| formula | space group | system | observed | method | remark | CBM effective mass [m_e] |
|---|---|---|---|---|---|---|
| Fr$_2$AsOF$_5$ | I4mm | uniaxial [110] strain of -1.6% | - | HISS | - | 0.55 |
| SbGa3Se6 | P21/m | - | - | r²SCAN+D3(BJ) | - | 0.39 |
| Ta2CoIrSi2 | P-4m2 | - | - | HLE17 | doubtful | 0.23 |
| SnSc$_2$Se$_2$Te$_2$ | P1 | - | - | DFT (r2SCAN) | doubtful: the gap is so narrow that the bands may be inverted | 0.79 |
| ordered Ga$_{0.2}$Al$_{0.8}$P$_{0.2}$As$_{0.8}$ | R3m | lattice fixed to that of InAl$_4$PAs$_4$ | - | DFT (PBEsol) | - | 0.09 |
| C$_{12}$H$_{24}$N$_2$Te$_2$ | P$\bar{1}$ | - | - | HSE06+D3 | - | 2.52 |
| TaO$_2$ | I4$_1$/a | - | - | r²SCAN+D3(BJ) | - | 1.40 |
| Sr$_4$Hf$_3$O$_{10}$ | I4/mmm | pressure: 15 GPa | - | rSCAN | - | 0.48 |
| rutile SnO2 | P42/mnm | +1.5% biaxial strain in the (100) plane | unstrained SnO2 (P42/mnm): electron mass = 0.3 m_e (density-of-states) | hybrid DFT (HSE06) | - | 0.22 |
| SrPbSSe | R3m | - | - | LDA+U | - | 0.22 |
| triclinic tetrathiafulvalene (C$_6$H$_4$S$_4$) | - | pressure: 1.5 GPa | - | PBEsol+D3(BJ) | doubtful | 2.64 |
| NaTlO | Pmmn | - | - | DFT (PBEsol) | doubtful | 0.64 |
| RbKZrCl$_6$ | I$\bar{4}$ | - | - | DFT (LDA) | doubtful | 2.17 |
| Mg$_2$VO$_3$ | Immm | [010] axis strained by +2%, remaining dimensions unchanged | - | DFT (r2SCAN) | - | 0.38 |
| Mg$_2$AgGaTe$_3$Se | Cm | - | - | DFT (r2SCAN) | - | 0.17 |
| Rb$_2$K$_2$MgP$_2$ | R$\bar{3}$m | - | - | DFT (PBEsol) | - | 0.21 |